formula  space group  functional  interband ε2 (0.5 eV)  interband ε2 (0.75 eV)  interband ε2 (1 eV)  interband ε2 (1.25 eV)  interband ε2 (1.5 eV)  interband ε2 (2 eV)
hexagonal CaY2Ag6  P6/mmm  r2SCAN  74  51  34  24  17  9.5